- As4Sc5Se [C2/m], Sb_{As} (site 2 of 2), 1-in-12 replacement: r2SCAN meta-GGA energy of substitution 1.33 eV
- Cu2O3 [Fdd2], Cd_{Cu}, 1-in-12 replacement: r²SCAN+rVV10 energy of substitution 0.08 eV
- filled skutterudite As12LaRu4 [Im-3], Pt_{Ru}, 1-in-8 replacement: r2SCAN meta-GGA energy of substitution -1.06 eV
- In3Al2P3Sb2 [Cm], Ge substituting for P (site 3 of 3), 1 in 9: r2SCAN meta-GGA energy of substitution 1.53 eV